Formula  Space group  Functional  Result
ScPd6Pt  P4/mmm  DFT (r2SCAN)  perceptual lightness L* 81; colour parameter a* -2; b* -3; chroma in the CIE L*a*b* colour space 3
NbVNi  Imma  DFT (r2SCAN)  net magnetization 0.27 μB/atom
HfCo3Si2  P6/mmm, No. 191  DFT (r2SCAN)  reflectivity for light of wavelength 450 nm 52 %; reflectivity for light of wavelength 550 nm 50 %; reflectivity for light of wavelength 633 nm 47 %; reflectivity for light of wavelength 650 nm 45 %
Sr2ZnO2Br2  I4/mmm  r2SCAN+rVV10  cell volume per atom 19.5 Å³/atom
GaSnGe2  I-42d, No. 122  DFT (r2SCAN)  Ga 4s projected DOS at the Fermi level (states/eV per Ga atom) 0.013; Ga 4p projected DOS at the Fermi level (states/eV per Ga atom) 0.36; Sn 5s projected DOS at the Fermi level (states/eV per Sn atom) 0.013; Sn 5p projected DOS at the Fermi level (states/eV per Sn atom) 0.36; Ge 4s projected DOS at the Fermi level (states/eV per Ge atom) 0.012; Ge 4p projected DOS at the Fermi level (states/eV per Ge atom) 0.56
Sc4NS  C2/m, No. 12  DFT (r2SCAN)  interband ε2 at 0.5 eV 48; interband ε2 at 0.75 eV 38; interband ε2 at 1 eV 28; interband ε2 at 1.25 eV 20; interband ε2 at 1.5 eV 19; interband ε2 at 2 eV 13
Sc4SiPTe2  P2/m  DFT (r2SCAN)  interband ε2 at 3 eV 11; interband ε2 at 5 eV 8.3
NpH3F9  Cc, No. 9  r2SCAN+rVV10  cell volume per atom 14.1 Å³/atom
SrSe2O5  P-1, No. 2  hybrid DFT (HSE06)  calculated lowest direct bandgap 4.78 eV; calculated band gap including spin-orbit coupling 4.73 eV
LaRu2B2  I4/mmm, No. 139  DFT (r2SCAN)  ΔHf -0.53 eV per atom
AgMnPaS4  Imma  DFT (r2SCAN)  net magnetization 0.00 μB/atom
K2ZnP4O12  Cc, No. 9  DFT (r2SCAN)  density of states effective mass for electrons 0.53 m_e; conduction-band effective DOS at 300 K 9.6e+18 cm⁻³; CB1–CB2 separation 1.82 eV; valence-band hole effective mass 5.9 m_e; density of states effective mass of holes 6.6 m_e; VB effective density of states at 300 K 4.3e+20 cm⁻³